DFT results

* Mo(110), with half a layer of O in threefold hollows (2×1), surface Mo atom (bonded to O and 10 Mo, and to O of the adsorbate; 1.1 Å below the adsorbate-free surface's top heavy atom) beside intact adsorbed acetylacetone (enol), coverage 0.89 per nm²: r2SCAN+rVV10 (remark: at best metastable, as a reacted form is lower) Mo–O bond length 2.05 Å, shortest Mo–Mo bond 2.59 Å, maximum Mo–Mo bond length 3.21 Å, surface–adsorbate Mo–O bond length 2.24 Å